According to HSE06, Ta4Au in I4/m (remark: without LO-TO splitting) has a top zone-centre optical mode of 185 cm⁻¹.
According to HSE06, Fe1 Ni4 Pd1 in F-43m has an electronic density of states near the Fermi level (within about 0.2 eV) of 0.301 states/eV per atom, a spin polarisation in the vicinity of the Fermi level of -24.72 % and a largest local magnetic moment (spin contribution) of 3.629 Bohr magnetons.
According to HSE06, Se2 Sn1 Zn1 in Cm has a calculated band gap of 1.55 eV.
According to SevenNet-0 (machine-learned potential), ScHfNbO6 in P-31c has an E_form of -3.14 eV per atom.
According to r²SCAN, Hg1 K2 Se4 Si1 in I-42m (-1.2% uniaxial strain along [001]) has a unit cell dimension a of 8.046 angstrom, a cell length c of 6.776 angstrom, a density of 4.715 g/cc, a mean distance to the closest neighbouring atom of 2.609 angstrom, a minimum distance from K to its nearest neighbors of 3.328 angstrom and a largest K–ligand distance in the first coordination shell of 4.023 angstrom.
According to LDA, Cu2 Na1 P1 S2 Se2 in Fmm2 (remark: doubtful) has a reciprocal of the direction-averaged inverse hole effective mass of 0.583 m₀.
According to r²SCAN, S1 Tl2 in P-3m1 has a frequency of the highest optical mode at Γ in the computed cell of 213.9 cm⁻¹.
According to HSE06, Ca2MgF6 in I4/mmm has a calculated band gap of 8.62 eV.